First-principles data

Calculations on SrLa2Se3 in #71 with r²SCAN+rVV10 yield a number of electrons in occupied 5d states per La atom of 2.2, a number of electrons in occupied 4f states per La atom of 0.2, a mean energy of the filled lanthanum 4f states measured from the Fermi level of -2.59 eV, a number of electrons in occupied 4p states per Se atom of 4.7 and a mean energy of the filled selenium 4p states measured from the Fermi level of -4.33 eV. With r2SCAN meta-GGA, we obtain for Gd2Cu2O2TeSe in #99 a number of electrons in occupied 4p states per Se atom of 4.9 and a selenium 4p band centre (filled states only, valence band top at zero) of -4.01 eV. Calculations on Hf6InN in #148 with r2SCAN meta-GGA yield a number of electrons in occupied 2p states per N atom of 4.1 and a mean energy of the filled nitrogen 2p states measured from the Fermi level of -5.40 eV. Calculations on TiIr6Zn5 in #71 with r2SCAN meta-GGA yield a number of electrons in occupied 3d states per Ti atom of 2.8, a mean energy of the filled titanium 3d states measured from the Fermi level of -2.84 eV, a number of electrons in occupied 5d states per Ir atom of 8.3, a mean energy of the filled iridium 5d states measured from the Fermi level of -2.52 eV, a number of electrons in occupied 3d states per Zn atom of 9.9 and a mean energy of the filled zinc 3d states measured from the Fermi level of -6.88 eV. With r2SCAN meta-GGA, we obtain for CaNi2Al3 in #191 a number of electrons in occupied 3d states per Ni atom of 9.0, a mean energy of the filled nickel 3d states measured from the Fermi level of -2.02 eV, a number of electrons in occupied 3p states per Al atom of 2.5 and a mean energy of the filled aluminum 3p states measured from the Fermi level of -3.27 eV. Calculations on C7H5CuN6S in P21/c with r²SCAN+rVV10 yield a number of electrons in occupied 3d states per Cu atom of 9.7, a copper 3d band centre (filled states only, valence band top at zero) of -1.10 eV, a number of electrons in occupied 2p states per C atom of 2.3, a carbon 2p band centre (filled states only, valence band top at zero) of -6.49 eV, a number of electrons in occupied 2p states per N atom of 3.1 and a nitrogen 2p band centre (filled states only, valence band top at zero) of -5.68 eV. With r2SCAN meta-GGA, we obtain for Sc2Rh4Ga3 in #12 a number of electrons in occupied 4p states per Ga atom of 2.2 and a mean energy of the filled gallium 4p states measured from the Fermi level of -3.57 eV. Calculations on La2Ni3AuSn4 in #115 with r2SCAN meta-GGA yield a number of electrons in occupied 5d states per La atom of 2.2, a mean energy of the filled lanthanum 5d states measured from the Fermi level of -2.35 eV, a number of electrons in occupied 4f states per La atom of 0.2, a mean energy of the filled lanthanum 4f states measured from the Fermi level of -1.61 eV, a number of electrons in occupied 3d states per Ni atom of 8.9 and a mean energy of the filled nickel 3d states measured from the Fermi level of -1.69 eV. Calculations on K2Sn(NH2)6 in #148 with r2SCAN meta-GGA yield a number of electrons in occupied 2p states per N atom of 4.4, a nitrogen 2p band centre (filled states only, valence band top at zero) of -3.04 eV, a number of electrons in occupied 1s states per H atom of 0.4 and a hydrogen 1s band centre (filled states only, valence band top at zero) of -5.73 eV. With r2SCAN meta-GGA, we obtain for dinickel germanide in #2 a number of electrons in occupied 3d states per Ni atom of 8.9, a mean energy of the filled nickel 3d states measured from the Fermi level of -2.00 eV, a number of electrons in occupied 4s states per Ge atom of 1.5, a mean energy of the filled germanium 4s states measured from the Fermi level of -9.67 eV, a number of electrons in occupied 4p states per Ge atom of 3.0 and a mean energy of the filled germanium 4p states measured from the Fermi level of -4.76 eV. Calculations on Sc2Ga in #194 with r2SCAN meta-GGA yield a number of electrons in occupied 3d states per Sc atom of 1.8, a mean energy of the filled scandium 3d states measured from the Fermi level of -1.36 eV, a number of electrons in occupied 4s states per Ga atom of 1.3, a mean energy of the filled gallium 4s states measured from the Fermi level of -6.47 eV, a number of electrons in occupied 4p states per Ga atom of 2.8 and a mean energy of the filled gallium 4p states measured from the Fermi level of -1.92 eV. Calculations on Sc4AlC2Bi in #187 with r2SCAN meta-GGA yield a number of electrons in occupied 3d states per Sc atom of 1.7, a number of electrons in occupied 3p states per Al atom of 2.3, a mean energy of the filled aluminum 3p states measured from the Fermi level of -1.64 eV, a number of electrons in occupied 2p states per C atom of 3.5, a mean energy of the filled carbon 2p states measured from the Fermi level of -2.23 eV and a number of electrons in occupied 6s states per Bi atom of 1.8. With r2SCAN meta-GGA, we obtain for LaZn2Al5 in #71 a number of electrons in occupied 5d states per La atom of 2.4, a mean energy of the filled lanthanum 5d states measured from the Fermi level of -2.65 eV, a number of electrons in occupied 4f states per La atom of 0.2, a mean energy of the filled lanthanum 4f states measured from the Fermi level of -1.36 eV, a number of electrons in occupied 3d states per Zn atom of 9.9 and a mean energy of the filled zinc 3d states measured from the Fermi level of -8.40 eV. Calculations on Y2ZrIn in #123 with r2SCAN meta-GGA yield a number of electrons in occupied 5p states per In atom of 2.6 and a mean energy of the filled indium 5p states measured from the Fermi level of -1.86 eV. Calculations on La4CuNiO8 in C2/m with r²SCAN+U yield a number of electrons in occupied 5d states per La atom of 1.2, a lanthanum 5d band centre (filled states only, valence band top at zero) of -3.22 eV, a number of electrons in occupied 4f states per La atom of 0.2, a lanthanum 4f band centre (filled states only, valence band top at zero) of -2.34 eV, a number of electrons in occupied 3d states per Cu atom of 9.2 and a copper 3d band centre (filled states only, valence band top at zero) of -3.56 eV. Calculations on La6Rh3C in #14 with r2SCAN meta-GGA yield a number of electrons in occupied 5d states per La atom of 2.0, a mean energy of the filled lanthanum 5d states measured from the Fermi level of -1.96 eV, a number of electrons in occupied 4f states per La atom of 0.2, a mean energy of the filled lanthanum 4f states measured from the Fermi level of -1.80 eV, a number of electrons in occupied 4d states per Rh atom of 8.4 and a mean energy of the filled rhodium 4d states measured from the Fermi level of -2.45 eV. With r²SCAN+rVV10, we obtain for Na4GaBr5 in #12 a number of electrons in occupied 4s states per Ga atom of 1.9, a gallium 4s band centre (filled states only, valence band top at zero) of -2.88 eV, a number of electrons in occupied 4p states per Ga atom of 1.0, a number of electrons in occupied 4p states per Br atom of 5.6 and a bromine 4p band centre (filled states only, valence band top at zero) of -2.24 eV. Calculations on PdAg2Bi in #216 with r2SCAN meta-GGA yield a number of electrons in occupied 6p states per Bi atom of 3.5 and a mean energy of the filled bismuth 6p states measured from the Fermi level of -3.72 eV. With r²SCAN+rVV10, we obtain for Pb2As2Po5 in #164 a number of electrons in occupied 6s states per Pb atom of 1.9, a mean energy of the filled lead 6s states measured from the Fermi level of -8.08 eV, a number of electrons in occupied 6p states per Pb atom of 2.0, a mean energy of the filled lead 6p states measured from the Fermi level of -3.08 eV, a number of electrons in occupied 4s states per As atom of 1.9 and a mean energy of the filled arsenic 4s states measured from the Fermi level of -10.64 eV. With r2SCAN meta-GGA, we obtain for PbBi6O12 in #148 a number of electrons in occupied 6s states per Pb atom of 0.9, a mean energy of the filled lead 6s states measured from the Fermi level of -7.38 eV, a number of electrons in occupied 6p states per Pb atom of 0.9, a mean energy of the filled lead 6p states measured from the Fermi level of -4.02 eV, a number of electrons in occupied 6s states per Bi atom of 1.7 and a mean energy of the filled bismuth 6s states measured from the Fermi level of -8.38 eV. With r2SCAN meta-GGA, we obtain for La7Ru3 in #62 a number of electrons in occupied 5d states per La atom of 2.2, a mean energy of the filled lanthanum 5d states measured from the Fermi level of -1.65 eV, a number of electrons in occupied 4f states per La atom of 0.2, a mean energy of the filled lanthanum 4f states measured from the Fermi level of -1.62 eV, a number of electrons in occupied 4d states per Ru atom of 7.4 and a mean energy of the filled ruthenium 4d states measured from the Fermi level of -2.04 eV. Calculations on Rh2Pt3Sn in Fddd with r2SCAN meta-GGA yield a number of electrons in occupied 4d states per Rh atom of 8.3, a mean energy of the filled rhodium 4d states measured from the Fermi level of -2.48 eV, a number of electrons in occupied 5d states per Pt atom of 9.0, a mean energy of the filled platinum 5d states measured from the Fermi level of -3.60 eV, a number of electrons in occupied 5s states per Sn atom of 1.3 and a mean energy of the filled tin 5s states measured from the Fermi level of -8.83 eV. Calculations on Ca2CoNi3As4 in #115 with r2SCAN meta-GGA yield a number of electrons in occupied 3d states per Co atom of 7.9, a mean energy of the filled cobalt 3d states measured from the Fermi level of -2.11 eV, a number of electrons in occupied 3d states per Ni atom of 8.9, a mean energy of the filled nickel 3d states measured from the Fermi level of -2.17 eV, a number of electrons in occupied 4s states per As atom of 1.7 and a mean energy of the filled arsenic 4s states measured from the Fermi level of -11.75 eV. Calculations on TiVRh in #65 with r2SCAN meta-GGA yield a number of electrons in occupied 3d states per Ti atom of 2.8, a mean energy of the filled titanium 3d states measured from the Fermi level of -2.46 eV, a number of electrons in occupied 3d states per V atom of 3.9, a mean energy of the filled vanadium 3d states measured from the Fermi level of -1.56 eV, a number of electrons in occupied 4d states per Rh atom of 8.3 and a mean energy of the filled rhodium 4d states measured from the Fermi level of -3.60 eV.